When a C atom occupying a S lattice site (site 1 of 2) in 4H-zinc monosulfide (1 out of 16) is calculated with PET-OMat-S (machine-learned potential), the substitutional energy is 5.80 eV.
We ran r2SCAN+D3(BJ) on a Sn atom occupying a Bi lattice site in Bi1 Mg2 O6 Sc1 (R3) (1 out of 4) and found that its substitutional energy is -0.61 eV.
When a Si atom occupying an As lattice site in chalcopyrite zinc tin diarsenide (I-42d) (1 out of 16) is calculated with DFT-LDA (remark: doubtful: it includes the strain energy of another functional's geometry), the substitutional energy is 1.16 eV.
We ran GGA-PBEsol on a Sc atom occupying a Mg lattice site in ordered Cs0.5K1.5MgPb (Pm) (1 out of 8) and found that its substitutional energy is 1.12 eV.
When Y substituting for Ba in BaCu (R-3m) (1 in 14) is calculated with GGA-PBEsol, the substitutional energy is 0.21 eV.
We ran r2SCAN+rVV10 on a Sn atom occupying a Pt lattice site in A15 Cr3Pt (1 out of 8) and found that its substitutional energy is 0.94 eV.
We ran PET-OMAD-S (machine-learned potential) on a Se atom occupying an As lattice site (site 3 of 3) in Al6 As3 P2 Sb1 (P3m1) (1 out of 12) and found that its substitutional energy is -0.40 eV.
When a Na atom occupying a Ca lattice site in As2 Ca1 Ni2 Y1 (P-3m1) (1 out of 4) is calculated with DFT-LDA (remark: doubtful: it includes the strain energy of another functional's geometry), the substitutional energy is 1.90 eV.
When a Zr atom occupying a Sc lattice site (site 2 of 4) in Ag2 Co1 Sc6 (Amm2) (1 out of 18) is calculated with r2SCAN meta-GGA, the substitutional energy is -0.07 eV.
When a Nb atom occupying a Ti lattice site in Al1 Co2 Ti1 (P4/mmm) (1 out of 8) is calculated with optPBE-vdW, the substitutional energy is 1.03 eV.
We ran r2SCAN meta-GGA on an As atom occupying a N lattice site (next to 1 Al, 1 Ge and 2 Mg) in Al2 Ge1 Mg1 N4 (Pm) (1 out of 16) (remark: doubtful) and found that its substitutional energy is 4.89 eV.
When a Pb atom occupying a Sn lattice site in Ca5 Sb1 Sn2 (Fmmm) (1 out of 8) is calculated with HSE06 hybrid DFT, the substitutional energy is 0.26 eV.
We ran r2SCAN meta-GGA on a Co atom occupying a Nb lattice site in D022 niobium trialuminide (1 out of 9) and found that its substitutional energy is 2.07 eV.
When a Lu atom occupying a Pt lattice site in Pt1 Ti3 (Pm-3n) (1 out of 8) is calculated with SCAN+rVV10 (remark: doubtful: it includes the strain energy of another functional's geometry), the substitutional energy is 5.08 eV.
We ran MACE-MPA-0 (machine-learned potential) on Ni substituting for Zn in ZnIn7 (Fm-3m) (1 in 4) and found that its substitutional energy is 0.80 eV.
We ran GGA-PBEsol on a Rh atom occupying a Co lattice site (next to 1 Fe, 4 Sb and 3 Sc) in Co2 Fe1 Sb2 Sc1 (Pmn21) (1 out of 8) and found that its substitutional energy is -0.49 eV.
We ran SevenNet-0 (machine-learned potential) on an In atom occupying a Ti lattice site in Al2 Ti1 (Cmmm) (1 out of 12) and found that its substitutional energy is 1.79 eV.
We ran r2SCAN meta-GGA on an Ag atom occupying a Ta lattice site (3-fold site) in epsilon-tantalum(III) nitride (P-62m) (1 out of 18) and found that its substitutional energy is 5.21 eV.
When a Fe atom occupying a Mn lattice site in Ir3 Mn1 (I4/mmm) (1 out of 8) is calculated with OFR2 (remark: doubtful: it includes the strain energy of another functional's geometry), the substitutional energy is 0.55 eV.
When Cd substituting for Mg in Mg6Si2N (Fm-3m) (1 in 48) is calculated with SevenNet-0 (machine-learned potential), the substitutional energy is 0.27 eV.
We ran HSE06 hybrid DFT on a P atom occupying a N lattice site in F1 Mg2 N1 (I41/amd) (1 out of 10) and found that its substitutional energy is 2.20 eV.
When Pb substituting for Bi in IrBiS (Pca21) (1 in 8) is calculated with optB88-vdW, the substitutional energy is 0.57 eV.
We ran r2SCAN meta-GGA on a Se atom occupying an As lattice site (site 2 of 4) in ordered GaP0.375As0.5Sb0.125 (Pm) (1 out of 8) (remark: doubtful) and found that its substitutional energy is 0.50 eV.
We ran GGA-PBEsol on Nb substituting for Mo in MoRu5 (Amm2) (1 in 6) and found that its substitutional energy is -0.11 eV.